DFT results

CuAl3P2Se2 in P-4m2, #115, (001) in-plane biaxial strain of +2% / DFT (PBEsol) (remark: doubtful) / mean electronic dielectric constant ε∞: 8.399 / n∞ (orientational average): 2.898
CdHg2ZnTeS3 in Amm2 / DFT (PBEsol) / incompressibility: 58 GPa
CaMnF6 in R-3, #148, -4.5% uniaxial deformation along [0001] / optB86b-vdW+U / maximum site-projected spin moment: 2.906 μB
Zn2Cd2SeTe3 in Amm2, #38 / MS-B86bl / mean atomic volume: 31 A^3/atom
MgZn3Zr4Rh4 in I4mm, -2.4% uniaxial strain along [001] / hybrid DFT (HSE06) / mean atomic volume: 17 A^3/atom
Cs3Rb2AgSb2 in R-3m, #166 / DFT (PBEsol) / direction-averaged hole mass mh (harmonic mean): 0.931 m0 / VRH shear modulus G: 6.77 GPa / E_Hill: 17.58 GPa / C11: 27.95 GPa / C12: 11.30 GPa
PbZn3S2Se2 in Pm, #6 / hybrid DFT (HSE06) / formation enthalpy: -0.7 eV per atom
V2Ir3Al in P4/mmm / SevenNet-l3i5 (machine-learned potential) / mean atomic volume: 14 A^3/atom
TiZn2 in P-3m1, #164 / vdW-DF3-opt2 / formation enthalpy: -0.2 eV per atom
CaMg5Bi4 in P-3m1, #164 / hybrid DFT (HSE06) / calculated direct band gap: 0.637 eV
CsRb2BiF6 in R3, #146 / CAM-B3LYP / C33: 23.50 GPa / C44: 10.78 GPa / Voigt-Reuss-Hill Poisson ratio ν_VRH: 0.324 / polycrystalline longitudinal sound velocity: 2.838 km/s / speed of sound (shear waves, polycrystal): 1.448 km/s / Debye characteristic temperature from elastic data: 168.8 K
Sb3Se2 in R-3m, #166, -3.6% biaxial strain parallel to (0001), zero out-of-plane strain / hybrid DFT (HSE06) / calculated band gap: 0.0 eV
silver bromide in P42/mnm, #136 / DFT (PBEsol) (remark: doubtful) / static dielectric constant: 7; vs experimental value: AgBr (face centered cubic, Fm-3m): static permittivity = 13.1
Bi4P2S3 in P-3m1, #164 / sX-LDA / calculated band gap: 0.7 eV
MgZn2S3 in P31m / hybrid DFT (HSE06) / calculated band gap: 3.6 eV
La4Ag3Zn in P4/mmm, at 8 GPa / PET-OMat-S (machine-learned potential) / lowest zone-centre optic mode frequency (negative when imaginary): 44.71 cm⁻¹
ZrNiGe in Pnma, #62 / DFT (PBEsol) / electronic density of states near the Fermi level (within about 0.4 eV): 0.486 states/eV per atom
LaRu2 in Fd-3m, #227, at the lattice parameters of LaCo2 / DFT (r2SCAN) / lowest zone-centre optic mode frequency (negative when imaginary): 35.77 cm⁻¹
Hf2SnSe6 in P-3m1, +1.5% biaxial strain in the (0001) plane / r²SCAN+D3(BJ) / strain energy: 5.016 meV/atom / avg. in-plane stress (+ = tension): 2.037 GPa
eta-AuSn4 in Ccce, #68 / r²SCAN+D3(BJ) / electronic density of states near the Fermi level (within about 0.2 eV): 0.394 states/eV per atom
ZrGa in P4/mmm, #123, at the lattice parameters of ZrAl / DFT (r2SCAN) / electronic density of states near the Fermi level (within about 0.2 eV): 0.585 states/eV per atom / average band velocity magnitude at EF: 6.070 10⁵ m/s / ħω_p (directional average): 5.826 eV / Drude plasma frequency for light polarized in the basal plane: 6.240 eV / ωp ∥ c: 4.894 eV / mean ρ0 × λ over crystal directions: 9.991 10⁻¹⁶ Ω m²
CsRbCa2Sb2 in P4mm, #99 / DFT (r2SCAN) (remark: doubtful) / conduction-band effective mass: 0.65 m0
zinc tantalate in P42/mnm, #136, -3% uniaxial deformation along [001] / DFT (PBEsol) / strain energy: 9.244 meV/atom / applied uniaxial stress (σ > 0 for tension): -8.722 GPa
In3AlSb2As2 in R3m, #160, (0001) in-plane biaxial strain of -2.4% / BEEF-vdW / mean atomic volume: 31 A^3/atom
MgZnCd2Te3Se in Cm, #8 / PBEsol+D3(BJ) / calculated band gap: 0.7 eV
Ga6P5Sb in P3m1, #156 / PET-OMat-S (machine-learned potential) / mean atomic volume: 22 A^3/atom
nickel selenide in Fm-3m, #225 / DFT-LDA / electronic density of states near the Fermi level (within about 0.4 eV): 0.730 states/eV per atom / maximum zone-centre vibrational frequency of the computational cell: 189.1 cm⁻¹
C49 titanium disilicide in Cmcm, #63, (100) in-plane biaxial strain of +2% / hybrid DFT (HSE06) / electronic density of states near the Fermi level (within about 0.2 eV): 0.193 states/eV per atom / strain energy: 10.06 meV/atom / avg. in-plane stress (+ = tension): 5.560 GPa
CsLiZnO2 in I-4m2, #119 / DFT (PBEsol) / C33: 85.51 GPa / C44: 12.44 GPa / Voigt-Reuss-Hill Poisson ratio ν_VRH: 0.286 / polycrystalline longitudinal sound velocity: 4.183 km/s / speed of sound (shear waves, polycrystal): 2.291 km/s / Debye characteristic temperature from elastic data: 309.5 K
Mg2AuIn in Cmmm, #65 / PET-OMat-S (machine-learned potential) / mean atomic volume: 20 A^3/atom
In3Ga4P4As3 in R3m, #160 / AK13 / calculated band gap: 1.0 eV
RbBaSrO6I in R3, #146 / CAM-B3LYP / calculated band gap: 7.0 eV